r2SCAN meta-GGA predicts that Cu₃In₃SiSe₈ (P-4) has a lattice thermal conductivity in its best direction at 300 K by the Boltzmann equation in r2SCAN of 4.31 W/(m K).
r2SCAN+rVV10 gives the (112) face of CuAu-type InGaAs₂ an ionization energy of 5.13 eV.
r2SCAN meta-GGA predicts that Cu5Au4Al (P-1) has an energy of formation of -0.12 eV/atom.
strained cells' levels (r2SCAN, without spin-orbit coupling) gives Sr₄Cu₂O₇ (P2₁/c) an electrons' deformation potential of 0.6 eV.
HSE06 hybrid DFT predicts that Sr₅Bi₂O₂ (P4/mmm) has a calculated band gap of 1.19 eV.
r2SCAN+D4 predicts that YSbS₃ (P2₁/m) has a share of the heat-carrying phonons' scattering that is by four-phonon collisions at 300 K by the Boltzmann equation in r2SCAN of 4.0 %, a free path beyond which half of the heat is carried at 300 K by the Boltzmann equation in r2SCAN of 17.1 nm, a mean lattice thermal conductivity with one isotope of each element at 300 K by the Boltzmann equation in r2SCAN of 2.73 W/(m K) and a lattice thermal conductivity in r2SCAN with dispersion forces at 300 K in the best direction of 5.1 W/(m K).
r2SCAN meta-GGA gives Sc₅Ru (Cmmm) a net moment of 0.00 μB/atom.
r2SCAN meta-GGA predicts that La₄Co₂Sn₅ (C2/m) has an energy of formation of -0.66 eV/atom.